BaMg5Au3 in Cmcm by r2SCAN meta-GGA => asymmetry parameter η of the Ba EFG tensor 0.17
6H-LiBa$_3$Ir$_2$O$_9$ by r2SCAN meta-GGA => asymmetry parameter η of the Li EFG tensor 0.30, Ir-site V$_{zz}$ 14.0 ×10²¹ V/m², asymmetry parameter η of the Ir EFG tensor 0.26
monoclinic NiAu$_5$In$_4$ in C2/m by r2SCAN meta-GGA => asymmetry parameter η of the Ni EFG tensor 0.32
orthorhombic Mg$_2$PtAg in Pmmm by r2SCAN meta-GGA => asymmetry parameter η of the Mg EFG tensor 0.06, Pt-site V$_{zz}$ -7.07 ×10²¹ V/m², asymmetry parameter η of the Pt EFG tensor 0.92
rhombohedral KLiHg$_2$I$_6$ in R$\bar{3}$ by r²SCAN+rVV10 => asymmetry parameter η of the Hg EFG tensor 0.00, Hg quadrupolar coupling constant C$_Q$ (absolute value) 487 MHz, highest NQR transition frequency for Hg 243 MHz
monoclinic Ca$_8$GaAl$_2$ in C2/m by r2SCAN meta-GGA => asymmetry parameter η of the Ga EFG tensor 0.08
orthorhombic CuAuZn$_5$ in Imma by r2SCAN meta-GGA => asymmetry parameter η of the Cu EFG tensor 0.09, Au-site V$_{zz}$ -11.6 ×10²¹ V/m², asymmetry parameter η of the Au EFG tensor 0.12
orthorhombic VRhIr in Cmcm by r2SCAN meta-GGA => asymmetry parameter η of the Rh EFG tensor 0.81
orthorhombic TaCoRuIr in Pmmm by r2SCAN meta-GGA => asymmetry parameter η of the Ta EFG tensor 0.74, asymmetry parameter η of the Co EFG tensor 0.67
monoclinic RuRh$_3$Pt$_4$ in C2/m by r2SCAN meta-GGA => asymmetry parameter η of the Ru EFG tensor 0.25
trigonal CaRhIrO$_6$ in P$\bar{3}$1c by r2SCAN meta-GGA => asymmetry parameter η of the Rh EFG tensor 0.12
monoclinic RbAgHgCl$_5$ in C2/c by r²SCAN+rVV10 => asymmetry parameter η of the Ag EFG tensor 0.49
LaPt4Al in Cmmm by r2SCAN meta-GGA => asymmetry parameter η of the La EFG tensor 0.15
orthorhombic Nb$_3$Rh$_2$Ir$_3$ in Immm by r2SCAN meta-GGA => asymmetry parameter η of the Rh EFG tensor 0.31
monoclinic Sc$_4$NBrCl$_4$ in C2/m by r2SCAN meta-GGA => asymmetry parameter η of the N EFG tensor 0.12
monoclinic ZrTaPt$_4$ in C2/m by r2SCAN meta-GGA => asymmetry parameter η of the Ta EFG tensor 0.51
Sr2AgIrO6 in P-1 by r2SCAN meta-GGA => asymmetry parameter η of the Ag EFG tensor 0.37, Ir-site V$_{zz}$ -12.4 ×10²¹ V/m², asymmetry parameter η of the Ir EFG tensor 0.56, Ir quadrupolar coupling constant C$_Q$ (absolute value) 244 MHz, highest NQR transition frequency for Ir 128 MHz
La4Pt in I4/m by r2SCAN meta-GGA => asymmetry parameter η of the La EFG tensor 0.25, Pt-site V$_{zz}$ 9.58 ×10²¹ V/m², asymmetry parameter η of the Pt EFG tensor 0.00
monoclinic Pd$_2$Pt$_4$Au in C2/m by r2SCAN meta-GGA => asymmetry parameter η of the Pd EFG tensor 0.19, Au-site V$_{zz}$ 1.69 ×10²¹ V/m², asymmetry parameter η of the Au EFG tensor 0.01
Pd4AgAu in P2/c by r2SCAN meta-GGA => asymmetry parameter η of the Ag EFG tensor 0.10, Au-site V$_{zz}$ 1.04 ×10²¹ V/m², asymmetry parameter η of the Au EFG tensor 0.23, Au quadrupolar coupling constant C$_Q$ (absolute value) 13.7 MHz, highest NQR transition frequency for Au 6.93 MHz
hexagonal MgCuP in P$\bar{6}$2m by r2SCAN meta-GGA => asymmetry parameter η of the Mg EFG tensor 0.04
orthorhombic RuRhPt in Imm2 by r2SCAN meta-GGA => asymmetry parameter η of the Ru EFG tensor 0.40, asymmetry parameter η of the Rh EFG tensor 0.25
tetragonal Ba$_2$CuIrO$_6$ in I4/mmm by r²SCAN+U => asymmetry parameter η of the Ba EFG tensor 0.03
orthorhombic CoNi$_5$Ir$_2$ in Pbam by r2SCAN meta-GGA => asymmetry parameter η of the Co EFG tensor 0.08, Ir-site V$_{zz}$ -1.95 ×10²¹ V/m², asymmetry parameter η of the Ir EFG tensor 0.26
Ti3MnIr4 in P4/mmm by r2SCAN meta-GGA => asymmetry parameter η of the Mn EFG tensor 0.00, Ir-site V$_{zz}$ -8.64 ×10²¹ V/m², asymmetry parameter η of the Ir EFG tensor 0.94
Cr2NiIr in P4/mmm by r2SCAN meta-GGA => asymmetry parameter η of the Cr EFG tensor 0.11
La2ScAu2 in P4/mbm by r2SCAN meta-GGA => asymmetry parameter η of the La EFG tensor 0.57
orthorhombic TaNiPt$_6$ in Fmmm by r2SCAN meta-GGA => asymmetry parameter η of the Ta EFG tensor 0.24, asymmetry parameter η of the Ni EFG tensor 0.07
tetragonal Mg$_2$TiIr$_5$Si$_2$ in P4/mbm by r2SCAN meta-GGA => asymmetry parameter η of the Si EFG tensor 0.20
orthorhombic Ag$_2$AuPS$_4$ in Fmm2 by r2SCAN meta-GGA => asymmetry parameter η of the Ag EFG tensor 0.13, Au-site V$_{zz}$ -39.4 ×10²¹ V/m², asymmetry parameter η of the Au EFG tensor 0.62, Au quadrupolar coupling constant C$_Q$ (absolute value) 522 MHz, highest NQR transition frequency for Au 277 MHz
orthorhombic Co$_5$Pt$_6$Cu in Cmmm by r2SCAN meta-GGA => asymmetry parameter η of the Cu EFG tensor 0.10
orthorhombic ordered Hf$_{0.5}$Zr$_{1.5}$Ir in Pmc2$_1$ by r2SCAN meta-GGA => asymmetry parameter η of the Hf EFG tensor 0.41